First-principles data

titanium niobium carbide TiNb2C2 in C2/c, Zr atom occupying a Ti lattice site, 1 in 6 / HISS / density of states within about 0.4 eV of the Fermi level: 0.352 states/eV per atom
intermetallic Ba3Ga5 in P63/mmc, La atom occupying a Ba lattice site (18-fold site), 1 in 12 / DFT-HSE06 / density of states within about 0.4 eV of the Fermi level: 0.339 states/eV per atom
intermetallic Pd2AgZn in P4/mmm / r2SCAN+D3(BJ) / density of states within about 0.4 eV of the Fermi level: 0.228 states/eV per atom
calcium platinum copper arsenide Ca2Pt3CuAs4 in P-4m2, neutral antisite Cu on the As sublattice (site 1 of 3), 30-atom cell / DFT-r2SCAN / density of states within about 0.4 eV of the Fermi level: 0.383 states/eV per atom
YScSn in P4/nmm, neutral Sc-on-Sn antisite, 24-atom cell / vdW-DF3-opt2 / density of states within about 0.4 eV of the Fermi level: 1.148 states/eV per atom
intermetallic PdCuAl2 in Fm-3m, Co atom occupying a Pd lattice site, 1 in 8 / rMS-RPBEl / density of states within about 0.4 eV of the Fermi level: 0.237 states/eV per atom
CaPtGe in P31m, neutral Pt vacancy (next to 3 Ca and 6 Ge), 27-atom cell / r2SCAN+SOC / density of states within about 0.4 eV of the Fermi level: 0.509 states/eV per atom
MnNi6Zn in P-6m2, neutral O interstitial, 24-atom cell / vdW-DF-C09 / density of states within about 0.4 eV of the Fermi level: 1.133 states/eV per atom / spin polarisation near the Fermi level: -4.91 % / net spin moment of the cell: 15.07 μB / largest spin moment on one atom: 2.878 μB
titanium palladium silicide Ti2PdSi2 in C2/m, neutral antisite Pd on the Ti sublattice (site 1 of 2), 30-atom cell / DFT-PBEsol / density of states within about 0.4 eV of the Fermi level: 0.575 states/eV per atom
ZrIr2Zn in Fm-3m, neutral Ir vacancy, 32-atom cell / DFT (LDA) / density of states within about 0.4 eV of the Fermi level: 0.291 states/eV per atom
intermetallic Mn4BeSn7 in Cm, close pair / DFT-HSE06 / density of states within about 0.4 eV of the Fermi level: 0.421 states/eV per atom / spin polarisation near the Fermi level: -30.94 % / net spin moment of the cell: 27 μB / largest spin moment on one atom: 3.741 μB
palladium telluride Pd3Te4 in Fd-3m / DFT (LDA) / density of states within about 0.4 eV of the Fermi level: 0.552 states/eV per atom
molybdenum vanadium rhenium sulfide Mo2VReS8 in Cm, Sb atom occupying a S lattice site (site 6 of 8), 1 in 16 / HSE06+D3(BJ) / density of states within about 0.4 eV of the Fermi level: 0.124 states/eV per atom
U4B3C5 in Pmm2, Sc atom occupying a U lattice site (site 1 of 4), 12.5% Sc / DFT-r2SCAN / density of states within about 0.4 eV of the Fermi level: 1.018 states/eV per atom
yttrium copper manganese germanide YCuMnGe2 in I-4m2, neutral Mn vacancy defect, 25-atom cell / DFT-PBEsol / density of states within about 0.4 eV of the Fermi level: 0.539 states/eV per atom / spin polarisation near the Fermi level: -19.78 % / net spin moment of the cell: 12.43 μB / largest spin moment on one atom: 2.926 μB
Zr5AlSn2 in C2/c, neutral Zr-on-Al antisite, 32-atom cell / DFT-r2SCAN / density of states within about 0.4 eV of the Fermi level: 0.942 states/eV per atom
intermetallic Mg5Ni in P-62m, Ca atom occupying a Mg lattice site (next to 10 Mg and 2 Ni), 1 in 30 / DFT-HSE06 / density of states within about 0.4 eV of the Fermi level: 0.340 states/eV per atom
intermetallic HfTiMn4 in F-43m, neutral antisite Mn on the Hf sublattice, 24-atom cell / MS2 (remark: doubtful) / density of states within about 0.4 eV of the Fermi level: 0.672 states/eV per atom / spin polarisation near the Fermi level: 7.98 % / net spin moment of the cell: 18.03 μB / largest spin moment on one atom: 3.531 μB
TaPt2SSe5 in P3m1 / sX-LDA / density of states within about 0.4 eV of the Fermi level: 0.226 states/eV per atom
intermetallic PtPdCu6 in P4/mmm, neutral antisite Pd on the Cu sublattice (next to 8 Cu, 2 Pd and 2 Pt), 32-atom cell / DFT-HSE06 / density of states within about 0.4 eV of the Fermi level: 0.264 states/eV per atom
Ti8C3N2 in C2/m, Pb atom occupying a Ti lattice site (next to 3 C and 1 N), 1 in 16 / DFT-HSE06 / density of states within about 0.4 eV of the Fermi level: 0.387 states/eV per atom
intermetallic MoIr2Al in P4/mmm, Ag atom occupying an Ir lattice site, 1 in 16 / r2SCAN+SOC / density of states within about 0.4 eV of the Fermi level: 0.381 states/eV per atom
intermetallic AuCuInSn3 in P3m1, Bi atom occupying a Sn lattice site (site 4 of 6), 1 in 18 / DFT-PBEsol / density of states within about 0.4 eV of the Fermi level: 0.388 states/eV per atom
palladium indium antimonide Pd2InSb in P-6m2, Ga atom occupying a Sb lattice site, 1 in 8 / DFT-HSE06 / density of states within about 0.4 eV of the Fermi level: 0.397 states/eV per atom